First-principles data

Task: estimate the scalar-relativistic MP2 result for a neutral Se atom interacting with a neutral Pt atom in vacuum (lowest electronic state found, head-on collision, vs. center-of-mass energy) (remark: not checked against measurements).
Answer: minimum internuclear distance at a collision energy of 300 eV 0.927 angstrom, minimum internuclear distance at a collision energy of 1000 eV 0.686 angstrom and minimum internuclear distance at a collision energy of 3000 eV 0.507 angstrom

Task: estimate the scalar-relativistic MP2 result for a neutral Li atom interacting with a neutral B atom in vacuum (lowest electronic state found, head-on collision, vs. center-of-mass energy) (remark: not checked against measurements).
Answer: minimum internuclear distance at a collision energy of 1000 eV 0.1211 angstrom and minimum internuclear distance at a collision energy of 3000 eV 0.0539 angstrom

Task: estimate the scalar-relativistic r2SCAN result for a neutral N atom interacting with a neutral Ga atom in vacuum (lowest electronic state found, head-on collision, vs. center-of-mass energy) (remark: not checked against measurements).
Answer: minimum internuclear distance at a collision energy of 1000 eV 0.3794 angstrom and minimum internuclear distance at a collision energy of 3000 eV 0.2354 angstrom

Task: estimate the scalar-relativistic r2SCAN result for an isolated pair of neutral Al and As atoms (lowest electronic state found, head-on collision, by centre-of-mass energy) (remark: not checked against measurements).
Answer: minimum internuclear distance at a collision energy of 1000 eV 0.4742 angstrom and minimum internuclear distance at a collision energy of 3000 eV 0.314 angstrom